First-principles data

Compound  Space group  Theory  Result
trigonal MoNbSi  P3m1  PBE  DOS within ~0.2 eV of E$_{F}$ 0.647 states/eV per atom; mean magnitude of the group velocity on the Fermi surface 5.463 10⁵ m/s
cubic In$_{4}$SbP$_{3}$  P$\bar{4}$3m  PET-OMAD-S (machine-learned potential)  formation energy -0.13 eV/atom